Calculated properties

crystal	symmetry	system	method	remark	result
Na2YLaO4	P2/m	-	MACE-MPA-0 (machine-learned potential)	-	lowest optical phonon at the zone centre (negative if imaginary) 65.03 cm⁻¹
ZrTaRu2	P4/mmm	-	GGA-PBEsol	-	volume 16.2 Å³/atom
Sb4Se3	R-3m, No. 166	(0001) in-plane biaxial strain of -3%	r2SCAN+D3(BJ)	-	volume 28.1 Å³/atom
Ni7PtCuMn3	Pmmm, No. 47	-	r²SCAN	-	magnetic moment 1.31 μB/atom
MgCdMn4S2Se4	P1	-	HSE	not the ground state	largest spin moment on one atom 4.489 μB
Ga3InP2Sb2	Cmm2, No. 35	at the lattice parameters of InAl3P2Sb2	HSE	-	theoretical smallest direct gap 0.484 eV
BaRbP	F-43m, No. 216	-	LDA	-	bulk modulus 27 GPa
Ba2Cs2STe2	C2/m, No. 12	at the lattice parameters of Cs2Pb2STe2	AK13	doubtful	hole mass (harmonic mean over directions) 2.751 m_e